First-principles data

Within r2SCAN, BaCuO2 (Cmcm) is found to have a formation energy of -1.82 eV atom⁻¹.